DFT results

We ran ωB97M-V/SMD//B3LYP-D4 with no outer waters on the aqueous [Mo(C2H3O2)(H2O)5]²⁺ ion (octahedral, quartet, ligand bound by 1 carboxyl O; ligand, in any protonation state: acetate) and found that its q_IAO(Mo) is 1.56 e, its summed intrinsic-atomic-orbital charge over the acetate ligand is -0.54 e, its average net charge per water ligand from IAO population analysis is 0.20 e, its IAO charge on the most positive H is 0.451 e and its net spin population (α − β) on Mo is 2.88.